First-principles data

Q: What does r2SCAN give for Ir3Co3Nb2 (No. 6)?
A: The average QTAIM atomic volume of Nb is 11.8 Å³, the average QTAIM atomic volume of Co is 11.3 Å³ and the average QTAIM atomic volume of Ir is 17.4 Å³.

Task: estimate the r2SCAN result for BiSc4Se2 (No. 63).
Answer: ħω_p (intraband, unscreened) 2.02 eV, lowest unscreened intraband plasma energy over electric-field directions 1.61 eV, lowest plasmon energy 16.77 eV, −ε1/ε2 at 633 nm 0.08, solar-weighted absorptance of an optically thick sample 52 % and visible transmittance T_vis at a film thickness of 10 nm 43 %